DFT results

harmonic transition-state theory on rev-vdW-DF2 predicts that the reaction H2* → 2 H* on Al-terminated D023-ZrAl3(110) (remark: this method missed its lab check on barriers; DFT didn't follow the whole path) has a 200 °C forward rate constant, log10(k/s⁻¹) of 5.4, a 300 °C forward rate constant, log10(k/s⁻¹) of 6.1, a 400 °C forward rate constant, log10(k/s⁻¹) of 6.6, a log10 of the reverse reaction rate per site in s⁻¹ at unit coverages and 300 °C of 4.7 and a base-10 logarithm of the reactive sticking coefficient at 300 °C of -5.3.
harmonic transition-state theory on r2SCAN+rVV10//rev-vdW-DF2 predicts that the reaction SiH3N(CH3)2* → SiH2N(CH3)2* + H* on Si-terminated CoSi2(111) precovered with 4.0 (Cp) per nm² (1.49 nm² cell) (remark: the same calculation in rev-vdW-DF2 missed its lab check on clean surfaces' barriers; an adsorbed state may be short-lived; the layer has a lower arrangement that the search missed; the saddle has no imaginary mode on a rigid slab; the layer rearranges into a higher form than its reference, and a lower one may exist; may be too fast, as any rise to the separated fragments isn't counted) has a 200 °C forward rate constant, log10(k/s⁻¹) of -0.6, a 300 °C forward rate constant, log10(k/s⁻¹) of 1.3 and a 400 °C forward rate constant, log10(k/s⁻¹) of 2.7.
harmonic transition-state theory on RPBE//rev-vdW-DF2 gives the reaction Ta(CH3OH)(CH3O)2(NH2)* → Ta(CH3O)2(NH2)* + CH3OH* on N-terminated ε-TaN(10-11) a 200 °C forward rate constant, log10(k/s⁻¹) of 13.0, a 300 °C forward rate constant, log10(k/s⁻¹) of 13.1, a 400 °C forward rate constant, log10(k/s⁻¹) of 13.1 and a log10 of the reverse reaction rate per site in s⁻¹ at unit coverages and 300 °C of 2.2.
harmonic transition-state theory on optB88-vdW//rev-vdW-DF2 gives the reaction Cu(hfac)(cod)* + O* → Cu(cyclo[CH2CH2CHCHCH2CHCHCH])(hfac)* + OH* on Cu(111) (cod: 1,5-cyclooctadiene, hfac: hexafluoroacetylacetonate) (remark: the same calculation in rev-vdW-DF2 missed its lab check on barriers; a lower minimum lies just before the saddle) a log10 k_fwd (s⁻¹ per site, unit coverages) at 200 °C of 7.9, a log10 k_fwd (s⁻¹ per site, unit coverages) at 300 °C of 8.8 and a log10 k_fwd (s⁻¹ per site, unit coverages) at 400 °C of 9.4.
harmonic transition-state theory on rev-vdW-DF2 gives the reaction SiHOC(CH3)(CHC(CH3)(O))* → acac* + SiH* on Sc/Si-terminated ScSi(010) (axes c < a < b) (acac: acetylacetonate) (remark: this method missed its lab check on barriers) a 200 °C forward rate constant, log10(k/s⁻¹) of 9.5, a 300 °C forward rate constant, log10(k/s⁻¹) of 10.1, a 400 °C forward rate constant, log10(k/s⁻¹) of 10.6 and a log10 of the reverse reaction rate per site in s⁻¹ at unit coverages and 300 °C of 3.3.
harmonic transition-state theory on optB88-vdW//rev-vdW-DF2 gives the decomposition of surface-bound CHCCHCCHO to surface-bound CHCCHCCH and oxygen adatom on Rh(100) (remark: the same calculation in rev-vdW-DF2 missed its lab check on barriers) a 200 °C forward rate constant, log10(k/s⁻¹) of 1.9, a 300 °C forward rate constant, log10(k/s⁻¹) of 3.9, a 400 °C forward rate constant, log10(k/s⁻¹) of 5.3 and a log10 of the reverse reaction rate per site in s⁻¹ at unit coverages and 300 °C of 5.0.
harmonic transition-state theory on r2SCAN+rVV10//rev-vdW-DF2 gives H transfer to the surface (SiH₃CH₃* → SiH₂CH₃* + H*) on the Si-terminated NiSi₂(111) slab with a preadsorbed Ni layer of 15.6 atoms nm⁻² (lateral cell area: 1.15 nm²) (remark: the same calculation in rev-vdW-DF2 missed its lab check on clean surfaces' barriers) a 200 °C forward rate constant, log10(k/s⁻¹) of 12.8, a 300 °C forward rate constant, log10(k/s⁻¹) of 12.8, a 400 °C forward rate constant, log10(k/s⁻¹) of 12.8, a log10 of the reverse reaction rate per site in s⁻¹ at unit coverages and 300 °C of 11.3 and a base-10 logarithm of the reactive sticking coefficient at 300 °C of 0.0.
harmonic transition-state theory on r2SCAN+rVV10//rev-vdW-DF2 gives the loss of one H atom from adsorbed HfH(NH₂)F to the Hf/N-terminated HfN(100) surface, leaving Hf(NH₂)F* and H* (remark: the same calculation in rev-vdW-DF2 missed its lab check on barriers) a 200 °C forward rate constant, log10(k/s⁻¹) of 6.3, a 300 °C forward rate constant, log10(k/s⁻¹) of 7.5, a 400 °C forward rate constant, log10(k/s⁻¹) of 8.4 and a log10 of the reverse reaction rate per site in s⁻¹ at unit coverages and 300 °C of 9.2.
harmonic transition-state theory on rev-vdW-DF2 predicts that the reaction Ni(dmap)2* → Ni(CH3N(CH3)CH2C(CH3)O)(dmap)* + H* on Al/Ni-terminated NiAl(110) precovered with 1.8 dmap per nm² (1.64 nm² cell, dmap: 1-dimethylamino-2-propoxide) (remark: this method missed its lab check on clean surfaces' barriers; the barrier may be too high, as the path starts above the reactants' lowest state; the layer rearranges into a higher form than its reference, and a lower one may exist; the search may have missed a lower arrangement of the layer; may be too fast, as any rise to the separated fragments isn't counted) has a 200 °C forward rate constant, log10(k/s⁻¹) of -1.9, a 300 °C forward rate constant, log10(k/s⁻¹) of 0.8, a 400 °C forward rate constant, log10(k/s⁻¹) of 2.6 and a log10 of the unblocked reaction probability per gas-surface encounter at 300 °C (no blocking by the layer) of -11.1.
harmonic transition-state theory on RPBE//rev-vdW-DF2 predicts that the reaction H₂O* + Br* → HBr* + OH* on Mo/Si-terminated tetragonal MoSi₂(110) has a log10 k_fwd (s⁻¹ per site, unit coverages) at 200 °C of 2.1, a log10 k_fwd (s⁻¹ per site, unit coverages) at 300 °C of 3.8, a log10 k_fwd (s⁻¹ per site, unit coverages) at 400 °C of 5.0 and a log10 of the reverse reaction rate per site in s⁻¹ at unit coverages and 300 °C of 12.5.
harmonic transition-state theory on rev-vdW-DF2 predicts that the reaction Ru(CO)₄* → Ru(CO)₃* + CO* on Al-terminated RuAl(100) precovered with 1.9 CH₃CH(CH₂)CH₃ per nm² (lateral cell area: 1.07 nm²) (remark: this method missed its lab check on clean surfaces' barriers; an adsorbed state may be short-lived; it may split as it lands; may be too fast, as any rise to the separated fragments isn't counted) has a 200 °C forward rate constant, log10(k/s⁻¹) of 12.9, a 300 °C forward rate constant, log10(k/s⁻¹) of 12.8 and a 400 °C forward rate constant, log10(k/s⁻¹) of 12.8.
harmonic transition-state theory on r2SCAN+rVV10//rev-vdW-DF2 gives WO₂Cl(ads) → WO₂(ads) + Cl(ads) on WSi₂(112) (tetragonal, Si termination, O precoverage 12.9 nm⁻²) (lateral cell area: 1.24 nm²) (remark: the same calculation in rev-vdW-DF2 missed its lab check on clean surfaces' barriers; the surface itself rearranges; the layer rearranges into a higher form than its reference, and a lower one may exist; the saddle has no imaginary mode on a rigid slab; may include a further rebuilding of the surface) a 200 °C forward rate constant, log10(k/s⁻¹) of 8.9, a 300 °C forward rate constant, log10(k/s⁻¹) of 9.5, a 400 °C forward rate constant, log10(k/s⁻¹) of 9.9 and a log10 of the reverse reaction rate per site in s⁻¹ at unit coverages and 300 °C of 9.9.
harmonic transition-state theory on r2SCAN+rVV10//rev-vdW-DF2 predicts that the reaction CHOH* → HCO* + H* on Al/Cu-terminated η2-CuAl(001) (axes b < c < a) (remark: the same calculation in rev-vdW-DF2 missed its lab check on barriers) has a 200 °C forward rate constant, log10(k/s⁻¹) of 6.8, a 300 °C forward rate constant, log10(k/s⁻¹) of 7.8, a 400 °C forward rate constant, log10(k/s⁻¹) of 8.6 and a log10 of the reverse reaction rate per site in s⁻¹ at unit coverages and 300 °C of 1.6.
harmonic transition-state theory on optB88-vdW//rev-vdW-DF2 gives the reaction MoO2Br2* → MoO2Br* + Br* on Mo(321) precovered with 16.2 B per nm² (1.11 nm² cell) (remark: the same calculation in rev-vdW-DF2 missed its lab check on clean surfaces' barriers; it may split as it lands; the search may have missed a lower arrangement of the layer; may be too fast, as any rise to the separated fragments isn't counted) a 200 °C forward rate constant, log10(k/s⁻¹) of 8.8, a 300 °C forward rate constant, log10(k/s⁻¹) of 9.4 and a 400 °C forward rate constant, log10(k/s⁻¹) of 9.9.
harmonic transition-state theory on r2SCAN+rVV10//rev-vdW-DF2 predicts that the reaction Ru(CH2CHCHCH2)(PhEt)* → Ru(CH2CHCHCH2)* + PhEt* on Ru(0001) precovered with 7.5 H per nm² (1.59 nm² cell, PhEt: ethylbenzene) (remark: the same calculation in rev-vdW-DF2 missed its lab check on clean surfaces' barriers; a bond is so stretched that an adsorbate may be little more than its pieces; may be too fast, as any rise to the separated fragments isn't counted) has a 200 °C forward rate constant, log10(k/s⁻¹) of 12.6, a 300 °C forward rate constant, log10(k/s⁻¹) of 12.6 and a 400 °C forward rate constant, log10(k/s⁻¹) of 12.7.
harmonic transition-state theory on optB88-vdW//rev-vdW-DF2 predicts that the reaction TaCl* → Ta* + Cl* on Si-terminated TaSi₂(10-12) precovered with 5.2 Cl per nm² (lateral cell area: 1.53 nm²) (remark: the same calculation in rev-vdW-DF2 missed its lab check on clean surfaces' barriers; the layer rearranges into a higher form than its reference, and a lower one may exist; the barrier may be too high, as the path starts above the reactants' lowest state; the saddle has no imaginary mode on a rigid slab; the surface itself rearranges; the barrier may be too low, as DFT didn't follow the whole path) has a 200 °C forward rate constant, log10(k/s⁻¹) of -24.8, a 300 °C forward rate constant, log10(k/s⁻¹) of -18.4 and a 400 °C forward rate constant, log10(k/s⁻¹) of -13.8.
harmonic transition-state theory on r2SCAN+rVV10//rev-vdW-DF2 gives the reaction MoOBr4* → MoOBr3* + Br* on Si-terminated Mo5Si3(110) (remark: the same calculation in rev-vdW-DF2 missed its lab check on barriers) a 200 °C forward rate constant, log10(k/s⁻¹) of 11.8, a 300 °C forward rate constant, log10(k/s⁻¹) of 12.0, a 400 °C forward rate constant, log10(k/s⁻¹) of 12.1, a log10 of the reverse reaction rate per site in s⁻¹ at unit coverages and 300 °C of 0.7 and a base-10 logarithm of the reactive sticking coefficient at 300 °C of 0.0.
harmonic transition-state theory on r2SCAN+rVV10//rev-vdW-DF2 gives the reaction HCHO* → CH2* + O* on Si-terminated HfSi(210) (axes b < c < a) (remark: the same calculation in rev-vdW-DF2 missed its lab check on barriers) a 200 °C forward rate constant, log10(k/s⁻¹) of 4.8, a 300 °C forward rate constant, log10(k/s⁻¹) of 6.3, a 400 °C forward rate constant, log10(k/s⁻¹) of 7.4, a log10 of the reverse reaction rate per site in s⁻¹ at unit coverages and 300 °C of -9.6 and a base-10 logarithm of the reactive sticking coefficient at 300 °C of 0.0.
harmonic transition-state theory on rev-vdW-DF2 gives the reaction Cu(Me-amd)* → Cu* + Me-amd* on Al-terminated θ-CuAl2(001) precovered with 2.2 Me-amd per nm² (1.83 nm² cell, Me-amd: N,N'-dimethylacetamidinate) (remark: this method missed its lab check on clean surfaces' barriers; the surface itself rearranges; it may split as it lands; the layer has a lower arrangement that the search missed; the saddle has no imaginary mode on a rigid slab; may be too fast, as any rise to the separated fragments isn't counted) a 200 °C forward rate constant, log10(k/s⁻¹) of 12.1, a 300 °C forward rate constant, log10(k/s⁻¹) of 12.2 and a 400 °C forward rate constant, log10(k/s⁻¹) of 12.2.
harmonic transition-state theory on RPBE//rev-vdW-DF2 gives cyclo[CCCH₂CH₂CCCH₂CH]_ad + O_ad → cyclo[CCCH₂CH₂CCCHCH]_ad + OH_ad on the (100) surface of Ir a log10 k_fwd (s⁻¹ per site, unit coverages) at 200 °C of 3.2, a log10 k_fwd (s⁻¹ per site, unit coverages) at 300 °C of 5.0, a log10 k_fwd (s⁻¹ per site, unit coverages) at 400 °C of 6.2 and a log10 of the reverse reaction rate per site in s⁻¹ at unit coverages and 300 °C of 3.3.
harmonic transition-state theory on rev-vdW-DF2 gives Ni(CH₂CHCH₂)₂* → Ni(CH₂CHCH₂)(CH₂CHCH)* + H* on the Ni-terminated (100) surface of δ-Ni₂Si (b < a < c setting) with 6.7 CH₃/nm² preadsorbed (lateral cell area: 1.05 nm²) (remark: this method missed its lab check on clean surfaces' barriers; the surface itself rearranges; the layer rearranges into a higher form than its reference, and a lower one may exist; getting through the layer probably has a higher barrier; may be too fast, as any rise to the separated fragments isn't counted) a 200 °C forward rate constant, log10(k/s⁻¹) of 3.6, a 300 °C forward rate constant, log10(k/s⁻¹) of 5.0, a 400 °C forward rate constant, log10(k/s⁻¹) of 6.0 and a log10 of the unblocked reaction probability per gas-surface encounter at 300 °C (no blocking by the layer) of -7.7.
harmonic transition-state theory on r2SCAN+rVV10//rev-vdW-DF2 gives CH₃CH(CH₂)CH₃ group transfer from adsorbed Al(CH₃CH(CH₂)CH₃)F₂ to the Al-terminated Ni₂Al₃(10-11) surface leaving adsorbed AlF₂ (remark: the same calculation in rev-vdW-DF2 missed its lab check on barriers) a 200 °C forward rate constant, log10(k/s⁻¹) of 5.6, a 300 °C forward rate constant, log10(k/s⁻¹) of 6.8, a 400 °C forward rate constant, log10(k/s⁻¹) of 7.7, a log10 of the reverse reaction rate per site in s⁻¹ at unit coverages and 300 °C of 9.2 and a base-10 logarithm of the reactive sticking coefficient at 300 °C of 0.0.
harmonic transition-state theory on r2SCAN+rVV10//rev-vdW-DF2 predicts that the reaction RhCl3* → RhCl2* + Cl* on Al/Rh-terminated RhAl(110) precovered with 7.9 CH3 per nm² (1.01 nm² cell) (remark: the same calculation in rev-vdW-DF2 missed its lab check on clean surfaces' barriers; an adsorbed state may be short-lived; may be too fast, as any rise to the separated fragments isn't counted) has a 200 °C forward rate constant, log10(k/s⁻¹) of 6.0, a 300 °C forward rate constant, log10(k/s⁻¹) of 7.2 and a 400 °C forward rate constant, log10(k/s⁻¹) of 8.0.
harmonic transition-state theory on optB88-vdW//rev-vdW-DF2 predicts that the reaction cyclo[CCCHCHCHCH]* → CCHCHCHCHC* on Si/Ti-terminated C54-TiSi2(131) (axes a < b < c) (remark: the same calculation in rev-vdW-DF2 missed its lab check on barriers; a much lower path may exist) has a 200 °C forward rate constant, log10(k/s⁻¹) of -2.0, a 300 °C forward rate constant, log10(k/s⁻¹) of 0.9, a 400 °C forward rate constant, log10(k/s⁻¹) of 2.9 and a lg(k_rev/s⁻¹) at 300 °C of 5.0.